Calculated properties

C12H15ClN2O5 (space group P-1)
functional: r2SCAN+rVV10
formation energy: -0.42 eV per atom

C10H4AgN2S8 (space group Pnnm)
functional: r2SCAN+rVV10
mean Bader basin volume (Ag): 21.6 Å³
mean Bader basin volume (C): 10.4 Å³
mean Bader basin volume (N): 20.2 Å³
mean Bader basin volume (H): 5.1 Å³
mean Bader basin volume (S): 22.1 Å³

InMg<sub>5</sub>Pd<sub>4</sub> (space group P4/mmm)
functional: DFT-r2SCAN
colour CIELAB (L*): 88
colour CIELAB (a*): -1
colour CIELAB (b*): 7
colour CIELAB (C*): 7

Ca<sub>2</sub>Ni<sub>4</sub>Sn<sub>3</sub>Zn (space group P-4m2)
functional: DFT-r2SCAN
colour CIELAB (L*): 79
colour CIELAB (a*): -1
colour CIELAB (b*): 8
colour CIELAB (C*): 8

Fe<sub>4</sub>RhW (space group F-43m)
functional: r2SCAN + SOC
orbital moments (spins along a, W): -0.058 μB
orbital moments (spins along a, Fe): 0.082 μB
orbital moments (spins along a, Rh): 0.059 μB

KLiSn (space group I4/mmm)
functional: DFT-r2SCAN
permittivity at 633 nm (ε1): 7.9
permittivity at 633 nm (ε2): 6.7

Cr<sub>4</sub>V<sub>5</sub>Zn (space group P4/mmm)
functional: DFT-r2SCAN
elastic constant (C11): 223 GPa
elastic constant (C12): 66.0 GPa
elastic constant (C13): 82.6 GPa
elastic constant (C33): 217 GPa
elastic constant (C44): 40.8 GPa
elastic constant (C66): 53.0 GPa

C<sub>13</sub>H<sub>9</sub>FO<sub>3</sub> (space group P-1)
functional: r2SCAN+rVV10
electrons per atom (filled shells, C 2p): 2.7
band centre from the valence band top (filled shells, C 2p): -5.00 eV
electrons per atom (filled shells, H 1s): 0.7
band centre from the valence band top (filled shells, H 1s): -6.15 eV
electrons per atom (filled shells, O 2p): 4.6
band centre from the valence band top (filled shells, O 2p): -4.59 eV